Calculated properties

Within r2SCAN+D3(BJ), Ga2Pd6Sc(110) (C2/m) (7.7-Å-thick slab) is found to have a density of states within about 0.2 eV of the Fermi level of 0.489 states/eV per atom.
LaRh6Se8 (R-3) was studied in optB88-vdW, where its density of states within about 0.4 eV of the Fermi level equals 0.483 states/eV per atom.